DFT results

Task: estimate the HSE06 result for Sr2CdSb2 (#36).
Answer: theoretical energy gap 1.25 eV

Task: estimate the HSE06 result for the (101) face of Nb4CoAs (#124) (3.9 Å thick film).
Answer: theoretical energy gap 0.00 eV

Task: estimate the rev-vdW-DF2 result for TiRuP (#157).
Answer: DOS near E_F (about ±0.4 eV) 0.677 states/eV per atom

Task: estimate the BEEF-vdW result for a neutral vanadium vacancy in VW2CN2 (#187) (24-atom cell, chemical potentials of the pure elements).
Answer: formation energy E_f 2.38 eV

Q: What does OFR2 give for Ag on the Mg site in MgO2 (#205) (1 out of 16)?
A: The net μ_spin per cell is 0.999 μB and the max. atomic spin moment m_s is 0.366 μB.

Q: What does LDA give for vanadium on the Zr site (12-fold site) in Zr5Te4 (#87) (1 out of 15) (remark: doubtful: it includes the strain energy of another functional's geometry)?
A: The energy of substitution is 1.25 eV.

Task: estimate the PBEsol result for Cd on the Ag site (site 1 of 2) in Ba2Ag (#157) (1 out of 9).
Answer: DOS near E_F (about ±0.4 eV) 1.168 states/eV per atom

Task: estimate the HSEsol result for SnGeBi4Te8 (#10).
Answer: theoretical min. direct gap 0.896 eV and hole conductivity effective mass (directional harmonic mean) 0.318 mₑ

Q: What does LDA give for the (001) surface of Ti6C2N (P42/mnm) (9.2 Å film)?
A: The theoretical energy gap is 0.00 eV.

Q: What does r²SCAN-L give for the neutral Cs self-interstitial in Cs5HF4 (#87) (30-atom host supercell)?
A: The net μ_spin per cell is 1 μB and the max. atomic spin moment m_s is 0.042 μB.

Q: What does PBEsol+DMFT give for the (10-10) face of Ti3IrCo2 (#164) (7.3 Å thick film)?
A: The theoretical energy gap is 0.00 eV.

Q: What does r2SCAN give for a (0001) film of Y3Co2 (about 12 Å thick)?
A: The E_vac − E_F is 2.53 eV.

Q: What does HSE06 give for the (101) surface of Ta2Pt (I4/mcm) (12.0 Å film)?
A: The theoretical energy gap is 0.00 eV.

Task: estimate the PBEsol result for Y2PtAl (#123).
Answer: Debye temperature derived from elastic moduli 269.8 K

Q: What does r2SCAN give for Ga on the Cu site in CsCl-type PdCu (with 6.25% gallium)?
A: The DOS near E_F (about ±0.4 eV) is 0.596 states/eV per atom.

Task: estimate the LDA result for Co11Pd3 (#156).
Answer: DOS near E_F (about ±0.4 eV) 1.017 states/eV per atom, spin polarization ratio near the Fermi energy -46.81 % and max. atomic spin moment m_s 1.732 μB

Q: What does LDA give for RbK2P (#225)?
A: The theoretical min. direct gap is 0.724 eV.

Q: What does r²SCAN+SOC give for the (10-10) face of Nb2IrAl3 (#194) (4.5 Å thick film)?
A: The E_vac − E_F is 3.79 eV.

In experiments on AgCl (Fm-3m), the ionisation energy is 6 eV (photoemission threshold).
Q: What does WC give for the (11-20) face of AgCl (#160) (10.4 Å thick film)?
A: The ionization potential is 6.49 eV.

Task: estimate the HSE06 result for a (100)-oriented film of ScPd7Ge2 (~8 Å thick, indexed on the ordered crystal's axes, outermost Pd replaced by Cu) (remark: doubtful: the cells may differ in a second way, such as a distortion that only some of them made, so their differences needn't come from the stated change).
Answer: DOS near E_F (about ±0.2 eV) 0.315 states/eV per atom

Q: What does r2SCAN give for a neutral Sc-on-Sb antisite in Sc10Sb3As3 (#189) (32-atom cell, chemical potentials of the pure elements)?
A: The formation energy E_f is 3.74 eV.

Task: estimate the PBEsol+D3(BJ) result for the (010) face of Ga3Al2NP4 (#8) (3.7 Å thick film).
Answer: EA 3.46 eV

Task: estimate the rVV10 result for B7N4P3 (#8).
Answer: hole conductivity effective mass (directional harmonic mean) 0.517 mₑ, G_VRH 57.69 GPa, Hill Young's modulus E_H 142.1 GPa and ν_H 0.232

Task: estimate the r²SCAN+SOC result for the (110) face of Y2PtIn (#123) (7.5 Å thick film) (remark: doubtful).
Answer: DOS near E_F (about ±0.2 eV) 0.883 states/eV per atom

Q: What does HSE06 give for Mn substituting for Cu (5-fold site) in Sr2MgCu3As4 (C222) (1 in 9) (remark: doubtful: it includes the strain energy of another functional's geometry)?
A: The energy of substitution is 0.06 eV.

Q: What does HSE06 give for the (010) face of ScZrZn2 (#63) (4.7 Å thick film)?
A: The DOS near E_F (about ±0.2 eV) is 0.721 states/eV per atom.

Q: What does r2SCAN give for RhCoZnSn (#216)?
A: The DOS near E_F (about ±0.4 eV) is 0.446 states/eV per atom, the spin polarization ratio near the Fermi energy is 1.70 % and the max. atomic spin moment m_s is 1.178 μB.

Q: What does PBEsol give for the (100) face of BaCoGe (#129) (14.0 Å thick film)?
A: The average nearest-neighbor distance is 2.566 angstrom, the geometric slab thickness excluding atomic radii is 12.96 angstrom and the minimum interatomic distance is 2.268 angstrom.

Q: What does PBEsol give for a neutral Ta-on-Mo antisite in Ta2Mo2C3 (#2) (28-atom host supercell)?
A: The DOS near E_F (about ±0.4 eV) is 0.381 states/eV per atom.

Task: estimate the HSE06 result for Cr3Si-type V3Ni.
Answer: DOS near E_F (about ±0.4 eV) 0.830 states/eV per atom

Q: What does r2SCAN give for a neutral Sn vacancy (next to 1 Ag and 6 Au) in Au5Ag3In6Sn2 (Pmm2) (32-atom cell)?
A: The average outward movement of the atoms coordinating the defect site is 0.051 angstrom and the maximum atomic displacement in the host lattice is 0.289 angstrom.

Task: estimate the HSE06 result for the (100) face of Mg3Hf2TaN6 (#12) (6.6 Å thick film) (remark: doubtful: it includes the strain energy of another functional's geometry).
Answer: surface energy γ 1.28 J m⁻²